According to HSE06@PBE, a free-standing 2D crystal of W2Te3S has a theoretical band gap of 1.66 eV.
According to optB88-vdW, CrFeSb2 (P-3m1) has a theoretical band gap of 0.00 eV.
According to HSE, HgGe2Br6 (P-3m1) has a theoretical band gap of 2.55 eV.
At the HSE06@PBE level, SrK4Se2I2 (P4/mmm) shows a theoretical band gap of 2.71 eV.